r²SCAN+rVV10 run on HfTaMoSe6 (P312) (remark: the magnetic order is undecided) finished: largest site-resolved magnetic moment = 0.13 Bohr magnetons, magnetic polarization J = 0.01 T, absolute value of the spin polarization at EF = 27 %, energy gain of the FM state over the most stable alternative spin configuration = 0.0 meV per magnetic atom
r²SCAN+rVV10 run on cobalt aluminum sulfide (Co2Al2S5) (P3m1) finished: largest site-resolved magnetic moment = 1.59 Bohr magnetons, magnetic polarization J = 0.00 T, absolute value of the spin polarization at EF = 0.00 %
r2SCAN meta-GGA run on V-Zn-Sn compound V2ZnSn2 (C2/m) finished: largest site-resolved magnetic moment = 1.59 Bohr magnetons, magnetic polarization J = 0.00 T, absolute value of the spin polarization at EF = 0.00 %, energy gain of the FM state over the most stable alternative spin configuration = -48 meV per magnetic atom
r2SCAN meta-GGA run on strontium manganese oxide (SrMnO2) (P63mc) finished: largest site-resolved magnetic moment = 3.79 Bohr magnetons, magnetic polarization J = 0.00 T, energy gain of the FM state over the most stable alternative spin configuration = -59 meV per magnetic atom
r²SCAN+U run on magnesium manganese vanadium oxide (Mg9Mn6V5O20) (I-4m2) finished: largest site-resolved magnetic moment = 4.20 Bohr magnetons, magnetic polarization J = 0.44 T, energy gain of the FM state over the most stable alternative spin configuration = -124 meV per magnetic atom
r²SCAN+rVV10 run on manganese vanadium sulfide (Mn2VS4) (C2/m) (remark: the magnetic order is undecided) finished: largest site-resolved magnetic moment = 4.12 Bohr magnetons, magnetic polarization J = 0.31 T, absolute value of the spin polarization at EF = 2 %, energy gain of the FM state over the most stable alternative spin configuration = -38 meV per magnetic atom
r2SCAN meta-GGA run on nickel iron titanium oxide (Ni5Fe6TiO16) (P2/m) finished: largest site-resolved magnetic moment = 3.82 Bohr magnetons, magnetic polarization J = 0.00 T, energy gain of the FM state over the most stable alternative spin configuration = -245 meV per magnetic atom
r2SCAN meta-GGA run on V-Ni compound V5Ni (Cmmm) finished: largest site-resolved magnetic moment = 0.97 Bohr magnetons, magnetic polarization J = 0.11 T, absolute value of the spin polarization at EF = 19 %
r2SCAN meta-GGA run on manganese palladium germanide (MnPdGe2) (P21/c) (remark: the magnetic order is undecided) finished: largest site-resolved magnetic moment = 3.19 Bohr magnetons, magnetic polarization J = 0.00 T, absolute value of the spin polarization at EF = 0.00 %, energy gain of the FM state over the most stable alternative spin configuration = -2 meV per magnetic atom
r²SCAN+U run on HfVB2O6 (R-3) finished: largest site-resolved magnetic moment = 2.33 Bohr magnetons, magnetic polarization J = 0.00 T, energy gain of the FM state over the most stable alternative spin configuration = -3 meV per magnetic atom
r2SCAN meta-GGA run on titanium ruthenium oxide (Ti2RuO6) (Pbcn) finished: largest site-resolved magnetic moment = 1.15 Bohr magnetons, magnetic polarization J = 0.00 T, energy gain of the FM state over the most stable alternative spin configuration = -5 meV per magnetic atom
r²SCAN+U+rVV10 run on cobalt thorium chloride (CoThCl6) (P2/c) (remark: the magnetic order is undecided) finished: largest site-resolved magnetic moment = 2.68 Bohr magnetons, magnetic polarization J = 0.00 T, energy gain of the FM state over the most stable alternative spin configuration = 0.0 meV per magnetic atom
r2SCAN meta-GGA run on Ti-Cu-Sn compound Ti2CuSn (Pmmn) finished: largest site-resolved magnetic moment = 0.88 Bohr magnetons, magnetic polarization J = 0.00 T, absolute value of the spin polarization at EF = 0.00 %, energy gain of the FM state over the most stable alternative spin configuration = -16 meV per magnetic atom
r2SCAN meta-GGA run on Sc-Ti-Al compound Sc2TiAl (P3m1) (remark: the magnetic order is undecided) finished: largest site-resolved magnetic moment = 0.97 Bohr magnetons, magnetic polarization J = 0.09 T, absolute value of the spin polarization at EF = 36 %
r²SCAN+rVV10 run on gallium chromium telluride (Ga3CrTe6) (Cm) finished: largest site-resolved magnetic moment = 3.21 Bohr magnetons, magnetic polarization J = 0.11 T, energy gain of the FM state over the most stable alternative spin configuration = 2 meV per magnetic atom
r2SCAN meta-GGA run on Ba8Mn8O21 (C2) finished: largest site-resolved magnetic moment = 3.08 Bohr magnetons, magnetic polarization J = 0.00 T, energy gain of the FM state over the most stable alternative spin configuration = -60 meV per magnetic atom
r²SCAN+U run on TiFeB2O6 (P1) finished: largest site-resolved magnetic moment = 3.47 Bohr magnetons, magnetic polarization J = 0.00 T, energy gain of the FM state over the most stable alternative spin configuration = -1 meV per magnetic atom
r2SCAN meta-GGA run on Ni3Mo2N4 (P-1) (remark: the magnetic order is undecided) finished: largest site-resolved magnetic moment = 1.38 Bohr magnetons, magnetic polarization J = 0.03 T, absolute value of the spin polarization at EF = 0.00 %
r²SCAN+U+rVV10 run on CrBiGeO5 (P212121) (remark: the magnetic order is undecided) finished: largest site-resolved magnetic moment = 2.42 Bohr magnetons, magnetic polarization J = 0.38 T, energy gain of the FM state over the most stable alternative spin configuration = 0.0 meV per magnetic atom
r2SCAN meta-GGA run on Fe2Se3 (Imm2) finished: largest site-resolved magnetic moment = 3.39 Bohr magnetons, magnetic polarization J = 0.00 T, energy gain of the FM state over the most stable alternative spin configuration = -508 meV per magnetic atom
r2SCAN meta-GGA run on beryllium oxide (BeO6) (I-42d) finished: largest site-resolved magnetic moment = 0.31 Bohr magnetons, magnetic polarization J = 0.00 T, energy gain of the FM state over the most stable alternative spin configuration = -2 meV per magnetic atom
r2SCAN meta-GGA run on titanium cobalt boride (Ti3Co5B2) (P4/mbm) finished: largest site-resolved magnetic moment = 0.97 Bohr magnetons, magnetic polarization J = 0.00 T, absolute value of the spin polarization at EF = 0.00 %, energy gain of the FM state over the most stable alternative spin configuration = -7.7 meV per magnetic atom
r2SCAN meta-GGA run on Sc4Ni2In3Si (Pmm2) finished: largest site-resolved magnetic moment = 0.34 Bohr magnetons, magnetic polarization J = 0.00 T, absolute value of the spin polarization at EF = 0.00 %, energy gain of the FM state over the most stable alternative spin configuration = -9 meV per magnetic atom
r²SCAN+rVV10 run on VTi2TeSe4 (P-1) finished: largest site-resolved magnetic moment = 2.20 Bohr magnetons, magnetic polarization J = 0.00 T, energy gain of the FM state over the most stable alternative spin configuration = -20 meV per magnetic atom
r²SCAN+U run on copper palladium oxide (CuPdO2) (Pmna) finished: largest site-resolved magnetic moment = 0.64 Bohr magnetons, magnetic polarization J = 0.00 T, energy gain of the FM state over the most stable alternative spin configuration = -32 meV per magnetic atom
r²SCAN+U run on strontium manganese oxide (SrMn3O4) (Cc) finished: largest site-resolved magnetic moment = 3.99 Bohr magnetons, magnetic polarization J = 0.00 T
r2SCAN meta-GGA run on FeVS3 (R3c) finished: largest site-resolved magnetic moment = 3.48 Bohr magnetons, magnetic polarization J = 0.00 T, absolute value of the spin polarization at EF = 0.00 %, energy gain of the FM state over the most stable alternative spin configuration = -103 meV per magnetic atom
r2SCAN meta-GGA run on actinium ruthenium oxide (Ac8Ru4O19) (P-4) finished: largest site-resolved magnetic moment = 1.79 Bohr magnetons, magnetic polarization J = 0.00 T, energy gain of the FM state over the most stable alternative spin configuration = -64 meV per magnetic atom
r2SCAN meta-GGA run on Ti-Ta-Co compound TiTa2Co9 (P4/mmm) finished: largest site-resolved magnetic moment = 1.43 Bohr magnetons, magnetic polarization J = 0.53 T, absolute value of the spin polarization at EF = 91 %
r²SCAN+U+rVV10 run on Mn7SF12 (P1) finished: largest site-resolved magnetic moment = 4.25 Bohr magnetons, magnetic polarization J = 0.21 T, energy gain of the FM state over the most stable alternative spin configuration = -15 meV per magnetic atom
r2SCAN meta-GGA run on Co5Y2LuCa2C5 (P42/mmc) finished: largest site-resolved magnetic moment = 1.48 Bohr magnetons, energy gain of the FM state over the most stable alternative spin configuration = -64 meV per magnetic atom
r2SCAN meta-GGA run on Zr-Co-Zn compound ZrCo2Zn (Fm-3m) finished: largest site-resolved magnetic moment = 1.30 Bohr magnetons, magnetic polarization J = 0.00 T, absolute value of the spin polarization at EF = 0.00 %, energy gain of the FM state over the most stable alternative spin configuration = -106 meV per magnetic atom